Calculated properties

We ran r2SCAN+D4 on tetragonal thorium nitride chloride in #129 and found that its net magnetization is 0.00 μB per atom.
When Y3Sc3RuTe2 in P-62m is calculated with PBE, the net magnetization is 0.00 μB per atom.